Simulation summary

Compound & Case & Method & Remark & Harmonic wavenumber [cm-1] \\
\hline
α-cristobalite SiO$_{2}$(101) with a single-silanol density of 4.9 nm⁻² & band of the antisymmetric C-H stretch of CH3 bonded to two Al (the lower in wavenumber of 2 such; one mode per cell) at the reacting site after the step O-SiMe3* + Al2Me6 → O-Al2Me5* + SiMe4 (earlier: SiMe3(NMe2) binds at O-H and loses NMe2 as HNMe2), cell area 1.6 nm² & rev-vdW-DF2 & such values missed their lab check in r2SCAN+rVV10; the product may have lower forms & 3013 \\